DFT results

| Compound | Space group | Method | La 5d PDOS at EF (states/eV/La atom) | La 4f PDOS at EF (states/eV/La atom) | Zn 3d PDOS at EF (states/eV/Zn atom) | Sn 5s PDOS at EF (states/eV/Sn atom) | Sn 5p PDOS at EF (states/eV/Sn atom) |
|---|---|---|---|---|---|---|---|
| La2Zn2Sn | P4/mbm | DFT-r2SCAN | 0.77 | 0.078 | 0.008 | 0.032 | 0.16 |